{"compound": "freestanding HfO2 membrane with (101) faces and 8 cation layers, derived from the polar oIII polymorph (Pca2_1)", "system": "polar axis [001], (1×2) surface cell of 73 Å² with 3 × (OH⁻ adsorbed on the P+ surface, H⁺ on the P− surface)", "method": "PBEsol on r2SCAN+rVV10 geometries", "remark": "not checked against measurements; includes the effect of the field from its faces' net charge; the bare film is only metastable", "H2O uptake energy of the bare film, normalised to the number of charge pairs placed on its faces (negative if favourable) [eV]": -2.571}
{"compound": "freestanding ZrO2 membrane with (010) faces and 6 cation layers, derived from the polar oIII polymorph (Pca2_1)", "system": "polar axis along c, 2 HF adsorbed on each surface per 27 Å² cell", "method": "LDA on r2SCAN+rVV10 geometries", "remark": "not checked against measurements; the bare film is only metastable", "E_ads per HF on the clean slab (negative if exothermic) [eV]": -2.484}
{"compound": "freestanding Hf0.5Zr0.5O2 membrane with (001) faces and 6 cation layers, derived from the polar oIII polymorph (Pca2_1)", "system": "polar axis [001], Hf planes alternating with Zr planes, adsorbed F⁻ (positive face) and H⁺ (negative face), each at a coverage of 1 per 26 Å²", "method": "HSE06 on r2SCAN+rVV10 geometries", "remark": "not checked against measurements; rough, as the bare film leaves this phase", "HF uptake energy of the bare film, normalised to the number of charge pairs placed on its faces (negative if favourable) [eV]": -0.635}